crystal & system & theory & remark & result \\
\hline
alpha-quartz SiO$_{2}$ & pair made of a C substitutional on O and a C substitutional on Si, charge -1, spin 1/2, about C1 symmetry, nucleus: O with 2 Si at 1.60 to 1.63 Å, 2.84 Å from the atom with the most spin & DD-PBE0 on HSE06 geometries & this charge is never the stable one & isotropic hyperfine parameter a for ¹⁷O -15.0 MHz; oxygen-17 anisotropic hyperfine constant b, defined by A∥ = a + 2b -3.50 MHz; oxygen-17 quadrupole coupling constant (QCC) -5.48 MHz; N↑ − N↓ in the atom's Voronoi cell 0.021 electrons \\
gas-phase reaction AlH(CH3)Cl → AlH(CH3) + Cl & - & ωB97M-V//PBE0-D3(BJ) in PySCF & not checked against measurements & Δ$_{r}$H(298 K) 516.7 kJ mol⁻¹ \\
Sn-doped polar orthorhombic ZrO$_{2}$ (Pca2₁) with Sn on 3.12% of cation sites & relaxed lattice parameters and positions (zero stress), one Zr$_{31}$SnO$_{64}$ SQS, no configurational averaging & r2SCAN meta-GGA & not checked against measurements & bulk modulus (Voigt–Reuss–Hill average) 193 GPa; G$_{VRH}$ 104 GPa \\
surface reaction CH$_{2}$CH(CH$_{2}$)O_ads → CH$_{2}$CH(CH)O_ads + H_ads on single-crystal Mo(321) & - & rev-vdW-DF2 & this method missed its lab check & activation energy from the adsorbed reactant 0.84 eV \\
elementary reaction CH$_{2}$NH* → CH$_{2}$* + NH* on the Sc–Si termination of ScSi(010) (indices for a cell with c < a < b) & - & harmonic transition-state theory on optB88-vdW//rev-vdW-DF2 & the same calculation in rev-vdW-DF2 missed its lab check on barriers; the program warned about an electronic state & lg(k$_{fwd}$/s⁻¹) at 200 °C -1.8; lg(k$_{fwd}$/s⁻¹) at 300 °C 0.8; lg(k$_{fwd}$/s⁻¹) at 400 °C 2.7; lg(k$_{rev}$/s⁻¹) at 300 °C, site-normalised, unit coverages 0.5; log10 of the reaction probability per incident gas molecule at 300 °C -0.4 \\
NH$_{2}$/NH-terminated amorphous Si$_{3}$N$_{4}$ (4.3 NH$_{2}$/nm², 4.3 NH/nm²) & (cyclopentadienyl)tris(dimethylamido)hafnium adsorbed on a full inhibitor layer of methanesulfonic acid (bound by MeSO3H + NH2* → CH3SO3* + NH3; 3.4 per nm²), 1.16 nm² supercell & transition-state theory on HSE06-D3(BJ)//r2SCAN+rVV10 & not checked against measurements; one patch of a glass that a learned potential made; the slab has a lower form; with estimated vibrations & Arrhenius E$_{a}$ for molecular desorption at 250 °C 0.76 eV; log10 of the rate coefficient for molecular desorption in s⁻¹ at 150 °C 10.1; log10 of the rate coefficient for molecular desorption in s⁻¹ at 250 °C 11.8; log10 of the rate coefficient for molecular desorption in s⁻¹ at 350 °C 13.0 \\
aqueous-phase SiH$_{2}$(SiH$_{3}$)-Br & reactant state, dash marks the bond to be attacked & ωB97M-V/SMD//B3LYP-D4 & - & Wiberg bond index of the Si–Br bond to the leaving group 0.89; IAO net charge q(Si) of the central atom 0.54 e; net atomic charge of the leaving Br from IAO population analysis -0.33 e; HOMO level -9.959 eV; lowest virtual orbital energy ε$_{L}$ (possibly a diffuse state) 0.653 eV \\
neutral Se atom interacting with a neutral Zr atom in vacuum & ΔE = E$_{pair}$ − ΣE_atom, lowest electronic state identified & scalar-relativistic CCSD(T) & not checked against measurements & energy relative to the separated atoms at R = 0.4 Å 4024.2 eV; energy relative to the separated atoms at R = 0.45 Å 2901.8 eV; energy relative to the separated atoms at R = 0.5 Å 2152.8 eV; energy relative to the separated atoms at R = 0.6 Å 1141.9 eV; energy relative to the separated atoms at R = 0.7 Å 652.4 eV; energy relative to the separated atoms at R = 0.8 Å 401.0 eV \\
the gas-phase reaction SiH3OCH(CH2N(CH3)2)(CH3) → SiH3OCH(CH2NCH3)(CH3) + CH3 & - & ωB97M(2)//PBE0-D3(BJ) & not checked against measurements & Δ$_{r}$H(298 K) 336.3 kJ mol⁻¹ \\
indium phosphide (InP) & Ga substitutional on P, spin state with total moment 0 μB for defect charge +4 and 1 μB for defect charge +3, metastable form of the defect at charge +3 & r2SCAN meta-GGA & it has rearranged away from the named sites; one charge is never the lowest (negative U) & mass-weighted displacement ΔQ between charge states +4 and +3 5.38 amu^½ Å; largest single-atom relaxation between charge states +4 and +3 0.42 Å \\
thermal ALD of Ru on Ru(0001) from RuF5, then N2H4 & doses: 10 Pa for 2 s then 100 Pa for 10 s, with 5 s purges & a mean-field microkinetic model on optB88-vdW//rev-vdW-DF2 (worse than guessing on published processes) & this model missed its lab check; no growth of Ru; that may be false, as this functional puts deposition too far uphill; a gap in growth may be false, as a full layer can jam in the model & net growth per cycle (GPC) of Ru at 300 °C 0.030 atoms/nm² \\
gaseous 4-methylamino-3-penten-2-one (Hacnac) & C atom (bonded to O and 2 C), free molecule & r2SCAN+rVV10 & - & length of the C–O bond 1.25 Å; shortest C–C bond length 1.43 Å; maximum C–C bond length 1.51 Å \\
an isolated pair of neutral Y and Lu atoms & lowest electronic state found, head-on collision, by centre-of-mass energy & scalar-relativistic CCSD(T) & not checked against measurements & internuclear separation at closest approach for E = 1000 eV 0.690 Å \\
Cl-substituted anatase TiO$_{2}$(101), with 1.7 O/nm² of the initially bare surface replaced by 2 Cl per O & 1.16 nm² surface cell & r2SCAN+rVV10 & from a provisional projection & mean ICOHP in the starting surface of the titanium–oxygen back bonds that remain intact, surface Ti subsequently bonded to 1 added Cl -4.33 eV; avg. ICOHP (Ti–O back bonds, intact), after modification, surface Ti bound to 1 added Cl -4.40 eV \\
GeFI⁺ + I dissociation pathway of isolated GeFI$_{2}$⁺ & - & ωB97M-V//ωB97X-D3(BJ) & not checked against measurements & energy change on dissociation at 0 K 1.87 eV \\
an interstitial O2 molecule in amorphous InGaZnO4 of low density (5.24 g/cm³) & at a site beside a void where it rests at charge 0 as a triplet O2 molecule, with O bonded to no metal, and O bonded to Zn at 2.40 Å, Fermi level at the conduction band minimum, against O2 gas & r2SCAN meta-GGA & a learned potential made the glass; not checked against measurements, and a related check on crystals missed; without dispersion; one site in one model & E$_{form}$, charge state 0 -0.16 eV; E$_{form}$, charge state -1 -0.45 eV; E$_{form}$, charge state -2 -0.54 eV \\